## TaVW₂ intermetallic [Pmmm], cell parameters taken from TaTiW₂
optB88-vdW results
near-Fermi-level density of states (DOS, window half-width ≈ 0.2 eV): 0.953 states/eV per atom
⟨v_F⟩: 4.826 10⁵ m/s